| Crystal | Space group | System | Theory | Remark | Result |
|---|---|---|---|---|---|
| Sn2TeSe4S2 | C2, #5 | - | DFT-LDA | - | volume per atom 24 Å3/atom |
| LaRu2RhB2 | Cmmm, #65 | - | DFT (r2SCAN) | - | volume per atom 14 Å3/atom |
| La3LuO6 | P3m1, #156 | at 10 GPa | DFT (PBEsol) | - | theoretical direct gap Eg,dir 3.855 eV |
| TiV2SnS8 | P2/m, #10 | - | DFT (PBEsol) | - | DOS within ~0.4 eV of EF 0.542 states/eV per atom; spin polarization near the Fermi level 61.60 %; largest atomic spin magnetic moment 0.996 μB |
| TiNb2CN2 | Cm, #8 | - | hybrid DFT (HSE06) | - | volume per atom 11 Å3/atom |
| Ba2Sb | I4/mmm, #139 | - | SevenNet-l3i5 (machine-learned potential) | - | volume per atom 44 Å3/atom |
| ordered Zr0.5Ti0.5B2 | P6/mmm, #191 | - | PET-MAD-S 1.6 (machine-learned potential) | - | volume per atom 9 Å3/atom |
| MnFeNiGa | F-43m | at 5 GPa | hybrid DFT (HSE06) | doubtful | volume per atom 13 Å3/atom |